First-principles data

| Compound | Space group | Case | Theory | Remark | Formation energy [eV] |
|---|---|---|---|---|---|
| Pb3SnSSe3 | R3m | neutral Se-on-Pb antisite (site 2 of 3), 32-atom cell, from the pure elements | DFT (PBEsol) | - | 2.26 |
| tetragonal Ta2NbMo3 | P4/mmm | neutral tantalum-site vacancy, 24-atom cell, from the pure elements | r2SCAN meta-GGA | - | 4.99 |
| rhombohedral V3Mo4 | R-3 | neutral antisite molybdenum on the vanadium sublattice, 28-atom cell, Mo-rich | DFT (PBEsol) | - | -0.19 |
| InSbTe2 | P4/mmm | neutral Sb-on-In antisite, 32-atom cell, from the pure elements | r2SCAN+SOC | doubtful: it includes the strain energy of another functional's geometry | 1.03 |
| tetragonal ordered Cd0.25Hg0.25Zn0.5S | P-42m | neutral antisite mercury on the zinc sublattice, 32-atom cell, from the pure elements | DFT (PBEsol) | - | 1.31 |
| TiCo2B4 | Immm | neutral Co vacancy, 35-atom cell, from the pure elements | r2SCAN+rVV10 | - | 2.40 |
| rhombohedral ordered CaMg1.5Zn0.5 | R-3m | neutral oxygen in an interstitial position, 24-atom cell, from the pure elements | r2SCAN+D3(BJ) | doubtful | -4.96 |
| Sn2PtS6 | - | neutral tin-site vacancy in a sheet, 27-atom cell, from the pure elements | DFT (PBEsol) | - | 4.72 |